DFT results

bare (100) face of TiN, inhibitor layer of diethyl disulfide (bound by Et2S2 → 2 C2H5S*), 1.78 nm² of surface per supercell by optB88-vdW//r2SCAN+rVV10 (remark: r2SCAN+rVV10 missed its lab check on layers' densities and losses; its electronic state is in doubt) => reaction energy per added molecule (from 2.2 to 2.8 per nm²) -2.45 eV, reaction energy per added molecule (from 2.8 to 3.4 per nm²) -0.56 eV
gaseous Si(O)Me, name: methyloxosilicon by ωB97M-V//ωB97X-D3(BJ) (remark: not checked against measurements) => vertical ionization energy 8.90 eV, adiabatic ionization energy 8.09 eV, vertical electron affinity 1.63 eV, adiabatic electron affinity 1.92 eV, anion vertical detachment energy 2.04 eV